Calculated properties

## Rh2PtIn [P4/mmm], Cd substituting for In, 1 in 8
r²SCAN results
lattice constant a: 4.026 Å
lattice constant c: 3.807 Å
mean distance from the doped site to its 12 nearest neighbours: 2.802 Å
change in volume per atom: -0.100 %

## ZrIrCuAl [F4̄3m]
r²SCAN results
lattice constant a: 6.289 Å
density: 9.986 g/cm³
mean distance to the nearest neighbour: 2.723 Å
shortest distance between two atoms: 2.723 Å

## YAuO2 [P63/mmc]
r²SCAN results
lattice constant a: 3.555 Å
lattice constant c: 12.07 Å

## Ti₂Rh₄Ni₂B [I4/mmm]
r²SCAN results
lattice constant a: 5.550 Å
lattice constant c: 7.366 Å

## Zr₂Pd₂Cu₂GaAl [P4̄m2]
r²SCAN results
lattice constant a: 4.454 Å
lattice constant c: 6.352 Å

## BaTeS₃ [Pnma], point defect Pb_Ba, 1/8 substitution
r²SCAN results
lattice constant a: 7.539 Å
lattice constant b: 6.957 Å
lattice constant c: 11.01 Å
mean distance from the doped site to its 9 nearest neighbours: 3.386 Å
change in volume per atom: -0.767 %

## Zr₂Ti₄CrN₇ [I4/mmm], vanadium at the Ti position (site 2 of 2), 5% V-doped
GGA-PBEsol results
remark: not the ground state; doubtful
lattice constant a: 3.061 Å
lattice constant c: 29.98 Å
mean distance from the doped site to its 6 nearest neighbours: 2.161 Å
change in volume per atom: -0.189 %

## ZrPt₂Ag [I4/mmm], point defect Cu_Pt, 1/16 substitution
r²SCAN results
lattice constant a: 4.094 Å
lattice constant c: 7.986 Å
mean distance from the doped site to its 12 nearest neighbours: 2.854 Å
change in volume per atom: -0.370 %

## In₅N₄P [Cm], point defect S_N (site 4 of 4), 1/12 substitution
r²SCAN results
lattice constant a: 6.404 Å
lattice constant b: 3.698 Å
lattice constant c: 15.39 Å
mean distance from the doped site to its 4 nearest neighbours: 2.558 Å
change in volume per atom: 4.084 %

## Pt5TlP [P4/mmm]
r²SCAN results
lattice constant a: 3.972 Å
lattice constant c: 7.151 Å

## LaRu₂Ga₃ [P6/mmm], point defect Ge_Ga, 1/18 substitution
r²SCAN results
lattice constant a: 5.523 Å
lattice constant c: 4.057 Å
mean distance from the doped site to its 8 nearest neighbours: 2.665 Å
change in volume per atom: 0.056 %

## Fe₁₁Si₅ [Pm3̄m], point defect Cu_Fe (next to 3 Fe and 5 Si), 1/22 substitution
r²SCAN results
lattice constant a: 5.545 Å
mean distance from the doped site to its 8 nearest neighbours: 2.462 Å
change in volume per atom: 0.514 %

## Ga6P5Sb [P3m1], Sn substituting for Ga (site 2 of 6), 1 in 24
r²SCAN results
lattice constant a: 3.944 Å
lattice constant c: 19.48 Å
mean distance from the doped site to its 4 nearest neighbours: 2.621 Å
change in volume per atom: 1.323 %

## Ag₄GaSnSb₂ [Pmm2]
GGA-PBEsol results
lattice constant a: 4.283 Å
lattice constant b: 4.258 Å
lattice constant c: 8.910 Å
density: 8.824 g/cm³
mean distance to the nearest neighbour: 2.951 Å
mean distance from Ga to its 12 nearest neighbours: 3.122 Å

## Zn₂BiSbO₆ [R3̄], point defect N_O, 1/18 substitution
r²SCAN results
lattice constant a: 5.342 Å
lattice constant c: 15.67 Å
mean distance from the doped site to its 2 nearest neighbours: 1.996 Å
change in volume per atom: -1.405 %

## InTeS [Cmcm], point defect P_Te, 1/12 substitution
r²SCAN results
lattice constant a: 3.999 Å
lattice constant b: 14.29 Å
lattice constant c: 5.531 Å
mean distance from the doped site to its 4 nearest neighbours: 2.640 Å
change in volume per atom: -1.493 %

## BaSrCu [P1], Zn substituting for Cu (site 2 of 2), 1 in 12
GGA-PBEsol results
lattice constant a: 4.325 Å
lattice constant b: 7.434 Å
lattice constant c: 8.029 Å
mean distance from the doped site to its 2 nearest neighbours: 2.466 Å
change in volume per atom: 0.223 %

## ScTaCo₂Bi₂ [Pmn2₁]
HSE results
lattice constant a: 4.290 Å
lattice constant b: 8.584 Å
lattice constant c: 6.075 Å
density: 11.31 g/cm³
mean distance to the nearest neighbour: 2.531 Å
shortest distance between two atoms: 2.404 Å

## SrMo₂Si₂C [P4/mmm], point defect N_C, 1/4 substitution
r²SCAN results
lattice constant a: 4.202 Å
lattice constant c: 5.591 Å
mean distance from the doped site to its 4 nearest neighbours: 2.096 Å
change in volume per atom: -0.556 %

## Sc₃In₂AlN₆ [P2/m], point defect C_N (next to 4 In and 2 Sc), 8.33% C-doped
r²SCAN results
lattice constant a: 5.530 Å
lattice constant b: 3.163 Å
lattice constant c: 7.837 Å
mean distance from the doped site to its 6 nearest neighbours: 2.298 Å
change in volume per atom: 1.031 %

## TaW₃S₄Se₄ [Cm], point defect Sb_Se (site 1 of 4), 25% Sb-doped
r²SCAN+D3(BJ) results
lattice constant a: 26.58 Å
lattice constant b: 3.219 Å
lattice constant c: 5.665 Å
mean distance from the doped site to its 3 nearest neighbours: 2.859 Å
change in volume per atom: 3.058 %

## Pt3Pd7 [P-1], In substituting for Pd (site 1 of 4), 1 in 21
r²SCAN results
lattice constant a: 3.916 Å
lattice constant b: 5.558 Å
lattice constant c: 7.351 Å
mean distance from the doped site to its 12 nearest neighbours: 2.789 Å
change in volume per atom: 0.892 %

## Ba2SrCl6 [P-62m], I substituting for Cl (12-fold site), 1 in 36
HSE results
lattice constant a: 8.105 Å
lattice constant c: 4.519 Å
mean distance from the doped site to its 12 nearest neighbours: 3.550 Å
change in volume per atom: 1.694 %

## Ti2PdNi2 [P4/mbm]
r²SCAN results
lattice constant a: 6.817 Å
lattice constant c: 2.910 Å
density: 7.846 g/cm³
mean distance to the nearest neighbour: 2.479 Å
shortest distance between two atoms: 2.427 Å

## HfTiNiSi₃ [Pm]
r²SCAN results
lattice constant a: 3.718 Å
lattice constant b: 3.589 Å
lattice constant c: 6.922 Å
density: 6.893 g/cm³
mean distance to the nearest neighbour: 2.517 Å
mean distance from Ti to its 10 nearest neighbours: 2.605 Å

## Ru₃Rh₄Co₇ [P3m1], point defect Mn_Co (site 1 of 7), 4.76% Mn-doped
GGA-PBEsol results
lattice constant a: 2.617 Å
lattice constant c: 28.59 Å
mean distance from the doped site to its 12 nearest neighbours: 2.533 Å
change in volume per atom: 0.154 %

## Pd₃CuGa₂ [P4/mmm], point defect Pt_Cu, 1/4 substitution
r²SCAN results
lattice constant a: 3.165 Å
lattice constant c: 8.521 Å
mean distance from the doped site to its 10 nearest neighbours: 2.723 Å
change in volume per atom: 1.536 %

## KEuSiS₄ [P2₁/m], point defect Al_Si, 1/4 substitution
GGA-PBEsol results
lattice constant a: 6.804 Å
lattice constant b: 5.811 Å
lattice constant c: 8.971 Å
mean distance from the doped site to its 4 nearest neighbours: 2.227 Å
change in volume per atom: 1.206 %

## MoRuCoSi3 [R3m], W substituting for Mo (4-fold site), 1 in 6
r²SCAN results
lattice constant a: 3.892 Å
lattice constant c: 39.78 Å
mean distance from the doped site to its 4 nearest neighbours: 2.419 Å
change in volume per atom: 0.128 %

## TaW₃MoN₅ [P3m1], point defect Cl_N (site 1 of 5), 1/20 substitution
r²SCAN results
lattice constant a: 2.897 Å
lattice constant c: 14.57 Å
mean distance from the doped site to its 6 nearest neighbours: 2.421 Å
change in volume per atom: 2.826 %

## Ba2LaRuO6 [P-1], Lu substituting for Ba, 25% Lu
GGA-PBEsol results
remark: not the ground state
lattice constant a: 5.886 Å
lattice constant b: 5.884 Å
lattice constant c: 5.885 Å
mean distance from the doped site to its 12 nearest neighbours: 2.849 Å
change in volume per atom: -3.609 %

## Ba2AuSb [P4/mmm], Sr substituting for Ba, 6.25% Sr
r²SCAN results
lattice constant a: 5.794 Å
lattice constant c: 4.187 Å
mean distance from the doped site to its 8 nearest neighbours: 3.494 Å
change in volume per atom: -0.818 %